Task: estimate the PBEsol on HSE06 geometries result for the As_N defect in beta-N4Si3 (charge +1, spin 1/2, on the N site with 3 Si at a mean 1.73 Å, about C3h symmetry, nucleus: Si with 4 N at 1.72 to 1.74 Å, 4.39 Å from the atom with the most spin, mean of 6 alike) (remark: this charge is never the stable one; the isotropic part lacks core polarization).
Answer: isotropic part of the ²⁹Si hyperfine tensor -1.49 MHz and axial spin-dipolar term b of the ²⁹Si A-tensor (A∥ = a_iso + 2b) -0.28 MHz

Q: What does DD-PBE0 on HSE06 geometries give for the Ge_Si–Zn_Si complex in diamond cubic Si (space group Fd-3m, #227) (charge +1, spin 3/2, about C3v symmetry, nucleus: Si with 4 Si at 2.36 Å, 5.95 Å from the atom with the most spin, mean of 6 alike) (remark: the ground state is unsure; probably depends on the cell's size; sensitive to the k-mesh; the isotropic part lacks core polarization)?
A: The isotropic part of the ²⁹Si hyperfine tensor is -2.19 MHz and the axial spin-dipolar term b of the ²⁹Si A-tensor (A∥ = a_iso + 2b) is -1.44 MHz.

Task: estimate the DD-PBE0 on HSE06 geometries result for the Fe_Si defect in 4H-CSi (4H polytype, charge -1, spin 5/2, on the hexagonal site of Si, about C3v symmetry, nucleus: Si with 4 C at 1.85 to 1.89 Å, 3.09 Å from the atom with the most spin, mean of 3 alike) (remark: the isotropic part lacks core polarization).
Answer: isotropic part of the ²⁹Si hyperfine tensor -4.67 MHz and axial spin-dipolar term b of the ²⁹Si A-tensor (A∥ = a_iso + 2b) -0.61 MHz